Computed values

Formula, Space group, Method, ΔE (vs. Ia-3 phase) [meV per atom]
In2O3, Pbcn, PBE, 50.44